Simulation summary

- Ta2Mo5C3N4 (space group P-6m2), B substituting for C (next to 3 Mo and 3 Ta), 11.1% B: r²SCAN+SOC DOS within ~0.4 eV of E<sub>F</sub> 0.424 states/eV per atom
- TiCu<sub>3</sub> (space group P6<sub>3</sub>/mmc): HSE06 DOS within ~0.4 eV of E<sub>F</sub> 0.675 states/eV per atom
- indium bismuthide (InBi) (space group P4/nmm), P at the In position, 1 in 16: SOGGA DOS within ~0.4 eV of E<sub>F</sub> 0.386 states/eV per atom
- CaLaPdCu (space group F-43m): r²SCAN+SOC DOS within ~0.4 eV of E<sub>F</sub> 0.614 states/eV per atom
- Ag<sub>3</sub>Zn<sub>2</sub>F<sub>8</sub> (space group C2/m): PBEsol DOS within ~0.4 eV of E<sub>F</sub> 0.429 states/eV per atom, isotropic shear modulus μ (Hill approximation) 8.38 GPa, polycrystalline Young's modulus (Hill) 22.88 GPa, ν<sub>H</sub> 0.365, polycrystalline P-wave velocity 2.708 km/s, shear sound speed (polycrystalline) 1.248 km/s
- SnSi<sub>3</sub>CGe<sub>3</sub> (space group R3m), In at the Sn position, 1 in 4: PBEsol DOS within ~0.4 eV of E<sub>F</sub> 0.116 states/eV per atom
- Mg<sub>3</sub>Cu<sub>8</sub>In (space group P3m1), Sn at the Mg position (next to 12 Cu, 1 In and 3 Mg), 1 in 9: PBEsol DOS within ~0.4 eV of E<sub>F</sub> 0.347 states/eV per atom
- Sc4PdNi2Cu (space group R-3m), Cd substituting for Pd, 1 in 4: HSE06 DOS within ~0.4 eV of E<sub>F</sub> 0.522 states/eV per atom